When ScIn3O6 (R32) (R32 order with 50% unlike pairs) is calculated with SevenNet-l3i5+D3(BJ) (machine-learned potential), the Hill shear modulus is 61.63 GPa, the Young's modulus (Voigt–Reuss–Hill average) is 164.1 GPa, the highest Γ-point phonon frequency of the simulation cell is 596.4 cm-1, the ΔE relative to the R3 configuration is 1.155 meV per atom, the Poisson's ratio from the Hill-averaged bulk and shear moduli is 0.331 and the longitudinal wave speed c$_L$ in a polycrystal is 6.207 km/s.

When monoclinic platinum diphosphide (C2/c, #15) is calculated with PBEsol (remark: doubtful), the Hill shear modulus is 75.57 GPa, the Young's modulus (Voigt–Reuss–Hill average) is 192.8 GPa, the Poisson's ratio from the Hill-averaged bulk and shear moduli is 0.275, the longitudinal wave speed c$_L$ in a polycrystal is 5.313 km/s, the S-wave velocity of the polycrystalline material is 2.958 km/s and the θ$_D$ from the mean sound velocity is 385.4 K.

We ran PET-OMat-S (machine-learned potential) on trigonal PtCo$_2$Si$_6$ (P$\bar{3}$m1, #164) and found that its Hill shear modulus is 50.38 GPa, its Young's modulus (Voigt–Reuss–Hill average) is 135.6 GPa, its c$_{11}$ is 214.2 GPa, its c$_{12}$ is 97.62 GPa, its c$_{13}$ is 121.4 GPa and its c$_{33}$ is 205.8 GPa.

When trigonal SnCd$_2$SeTe$_2$ (P$\bar{3}$m1, #164) is calculated with PET-OMat-S (machine-learned potential), the Hill shear modulus is 20.62 GPa, the Young's modulus (Voigt–Reuss–Hill average) is 53.85 GPa, the c$_{11}$ is 72.56 GPa, the c$_{12}$ is 32.56 GPa, the c$_{13}$ is 33.75 GPa and the c$_{33}$ is 70.56 GPa.

We ran MACE-MPA-0 (machine-learned potential) on cubic titanium orthosilicate (F$\bar{4}$3m, #216) and found that its Hill shear modulus is 26.73 GPa, its Young's modulus (Voigt–Reuss–Hill average) is 73.93 GPa, its Poisson's ratio from the Hill-averaged bulk and shear moduli is 0.383, its longitudinal wave speed c$_L$ in a polycrystal is 8.711 km/s, its S-wave velocity of the polycrystalline material is 3.796 km/s and its θ$_D$ from the mean sound velocity is 463.5 K.

We ran LDA on 4H-stannic selenide (P6$_3$mc, #186) and found that its Hill shear modulus is 22.10 GPa, its Young's modulus (Voigt–Reuss–Hill average) is 55.64 GPa, its c$_{11}$ is 113.7 GPa, its c$_{12}$ is 33.54 GPa, its c$_{13}$ is 21.20 GPa and its c$_{33}$ is 33.31 GPa.

We ran PET-OMat-S (machine-learned potential) on trigonal CuCo$_2$AuSn$_2$ (P$\bar{3}$m1, #164) and found that its Hill shear modulus is 24.91 GPa, its Young's modulus (Voigt–Reuss–Hill average) is 70.29 GPa, its c$_{11}$ is 206.4 GPa, its c$_{12}$ is 117.1 GPa, its c$_{13}$ is 84.29 GPa and its c$_{33}$ is 201.8 GPa.

We ran PET-MAD-S 1.6 (machine-learned potential) on Na3Li3Sb2 (P3m1) and found that its Hill shear modulus is 10.70 GPa, its Young's modulus (Voigt–Reuss–Hill average) is 27.45 GPa, its c$_{11}$ is 41.06 GPa, its c$_{12}$ is 22.78 GPa, its c$_{13}$ is 1.60 GPa and its c$_{33}$ is 55.87 GPa.

When rock salt cadmium(II) telluride is calculated with PET-OMat-S (machine-learned potential), the Hill shear modulus is 20.33 GPa, the Young's modulus (Voigt–Reuss–Hill average) is 52.48 GPa, the c$_{11}$ is 78.91 GPa, the c$_{12}$ is 23.32 GPa, the c$_{44}$ is 16.45 GPa and the Poisson's ratio from the Hill-averaged bulk and shear moduli is 0.291. As measured, CdTe (F-43m) has a shear modulus of 14.2 GPa and a Young's modulus of 37.3 GPa. As measured, CdTe (zincblende, F-43m) has a Poisson's ratio of 0.41.

We ran MACE-MPA-0 (machine-learned potential) on NaCu2 (Fd-3m) (on the lattice of NaAg2) and found that its Hill shear modulus is 11.42 GPa, its Young's modulus (Voigt–Reuss–Hill average) is 24.75 GPa, its c$_{11}$ is 23.48 GPa, its c$_{12}$ is 3.11 GPa, its c$_{44}$ is 12.33 GPa and its Poisson's ratio from the Hill-averaged bulk and shear moduli is 0.083.

When Sn7Si5 (Cm) is calculated with SevenNet-0 (machine-learned potential), the Hill shear modulus is 13.36 GPa, the Young's modulus (Voigt–Reuss–Hill average) is 36.71 GPa, the Poisson's ratio from the Hill-averaged bulk and shear moduli is 0.374, the Vickers hardness (empirical model) is 2.017 GPa, the longitudinal wave speed c$_L$ in a polycrystal is 3.773 km/s and the S-wave velocity of the polycrystalline material is 1.693 km/s.

When trigonal Ca$_2$BiCl (P3m1, #156) is calculated with LDA, the Hill shear modulus is 10.05 GPa, the Young's modulus (Voigt–Reuss–Hill average) is 27.27 GPa, the c$_{11}$ is 50.81 GPa, the c$_{12}$ is 21.59 GPa and the c$_{13}$ is 22.31 GPa.

We ran PBE on tetragonal Sr$_2$AsH (P4/mmm, #123) and found that its Hill shear modulus is 24.98 GPa, its Young's modulus (Voigt–Reuss–Hill average) is 60.78 GPa, its c$_{11}$ is 77.97 GPa, its c$_{12}$ is 27.67 GPa, its c$_{13}$ is 7.19 GPa and its c$_{33}$ is 82.67 GPa.

We ran MACE-MPA-0 (machine-learned potential) on monoclinic RuNiSi$_2$ (P2$_1$, #4) and found that its Hill shear modulus is 85.29 GPa, its Young's modulus (Voigt–Reuss–Hill average) is 223.9 GPa, its Poisson's ratio from the Hill-averaged bulk and shear moduli is 0.313, its longitudinal wave speed c$_L$ in a polycrystal is 6.517 km/s, its S-wave velocity of the polycrystalline material is 3.403 km/s and its θ$_D$ from the mean sound velocity is 492.8 K.

When cubic YPb$_3$ (Pm$\bar{3}$m, #221) is calculated with PBEsol, the Hill shear modulus is 12.31 GPa, the Young's modulus (Voigt–Reuss–Hill average) is 34.44 GPa, the c$_{11}$ is 62.83 GPa, the c$_{12}$ is 53.43 GPa, the c$_{44}$ is 22.93 GPa and the Poisson's ratio from the Hill-averaged bulk and shear moduli is 0.399.

When trigonal InAlPSb (P3m1, #156) is calculated with PBE (remark: doubtful), the Hill shear modulus is 26.24 GPa, the Young's modulus (Voigt–Reuss–Hill average) is 67.37 GPa, the c$_{11}$ is 89.50 GPa, the c$_{12}$ is 38.95 GPa, the c$_{13}$ is 24.66 GPa and the c$_{33}$ is 111.7 GPa.

We ran SevenNet-l3i5 (machine-learned potential) on Ba3MgP2O (P4/mmm) and found that its Hill shear modulus is 14.56 GPa, its Young's modulus (Voigt–Reuss–Hill average) is 38.26 GPa, its c$_{11}$ is 47.44 GPa, its c$_{12}$ is 19.80 GPa, its c$_{13}$ is 22.11 GPa and its c$_{33}$ is 104.1 GPa.

We ran GFN1-xTB (tight binding) on trigonal SnSi$_5$ (P3m1, #156) and found that its Hill shear modulus is 37.00 GPa, its Young's modulus (Voigt–Reuss–Hill average) is 95.49 GPa, its c$_{11}$ is 128.8 GPa, its c$_{12}$ is 49.13 GPa, its c$_{13}$ is 44.00 GPa and its c$_{33}$ is 153.0 GPa.

When tetragonal TaVC$_2$ (P4/mmm, #123) (fixed TaNbC$_2$ cell) is calculated with PET-OMat-S (machine-learned potential), the Hill shear modulus is 142.2 GPa, the Young's modulus (Voigt–Reuss–Hill average) is 345.4 GPa, the c$_{11}$ is 402.9 GPa, the c$_{12}$ is 106.1 GPa, the c$_{13}$ is 104.3 GPa and the c$_{33}$ is 381.9 GPa.

When SnSi2 (P3m1) is calculated with GFN1-xTB (tight binding), the Hill shear modulus is 30.25 GPa, the Young's modulus (Voigt–Reuss–Hill average) is 78.86 GPa, the c$_{11}$ is 107.9 GPa, the c$_{12}$ is 42.59 GPa, the c$_{13}$ is 42.29 GPa and the c$_{33}$ is 135.1 GPa.

When monoclinic HfMoZr$_2$S$_8$ (C2/m, #12) is calculated with MACE-MPA-0 (machine-learned potential), the Hill shear modulus is 19.63 GPa, the Young's modulus (Voigt–Reuss–Hill average) is 49.75 GPa, the Poisson's ratio from the Hill-averaged bulk and shear moduli is 0.267, the longitudinal wave speed c$_L$ in a polycrystal is 3.735 km/s, the S-wave velocity of the polycrystalline material is 2.105 km/s and the θ$_D$ from the mean sound velocity is 247.8 K.

When trigonal Rb$_4$TiPtH$_{12}$ (P$\bar{3}$m1, #164) is calculated with PET-MAD-S 1.6+D3(BJ) (machine-learned potential), the Hill shear modulus is 14.54 GPa, the Young's modulus (Voigt–Reuss–Hill average) is 34.26 GPa, the c$_{11}$ is 40.79 GPa, the c$_{12}$ is 13.32 GPa, the c$_{13}$ is 4.69 GPa and the c$_{33}$ is 34.71 GPa.

We ran optB88-vdW on cubic gallium(III) antimonide (F$\bar{4}$3m, #216) (fixed InSb cell) (remark: doubtful) and found that its Hill shear modulus is 18.87 GPa, its Young's modulus (Voigt–Reuss–Hill average) is 41.37 GPa, its c$_{11}$ is 38.32 GPa, its c$_{12}$ is 6.43 GPa, its c$_{44}$ is 21.13 GPa and its Poisson's ratio from the Hill-averaged bulk and shear moduli is 0.096. As measured, unstrained GaSb (cubic, F-43m) has a Young's modulus of 76 GPa (298 K). As measured, unstrained GaSb (phase not stated) has a shear modulus of 34.2 GPa (isotropic average). As measured, unstrained GaSb (sphalerite, F-43m) has a Poisson's ratio of 0.3.

When monoclinic Lu$_4$GaNbO$_{10}$ (Cc, #9) is calculated with SevenNet-0+D3(BJ) (machine-learned potential), the Hill shear modulus is 39.49 GPa, the Young's modulus (Voigt–Reuss–Hill average) is 103.2 GPa, the Poisson's ratio from the Hill-averaged bulk and shear moduli is 0.307, the longitudinal wave speed c$_L$ in a polycrystal is 4.335 km/s, the S-wave velocity of the polycrystalline material is 2.289 km/s and the θ$_D$ from the mean sound velocity is 315.5 K.